Simulation summary

amorphous InGaZnO4 generated with a cooling rate of 3 K/ps, O atom (neighbours Ga at 1.84 Å (which has 4 O), Ga at 1.86 Å (4 O), Zn at 2.07 Å (5 O); H at 2.27 Å; 2.27 Å from the defect) at interstitial H (charge -1; as H on metal; nearest metals In at 1.8 Å, Ga at 1.9 Å, Ga at 2.5 Å, Ga at 2.8 Å and In at 3.8 Å) | LAK on r2SCAN geometries (remark: such values missed their lab check; a learned potential made the glass; usually not the lowest form at this charge; includes a lasting rearrangement of the glass) | ¹⁷O quadrupolar coupling constant C_Q -3.48 MHz | η (EFG) 0.67